DFT results

* TiMo2ReS8 [#25], Se incorporated on the S sublattice (Se_S) (next to 2 Mo and 1 Ti), 1 in 16: PBE+D3(BJ) energy of substitution 0.54 eV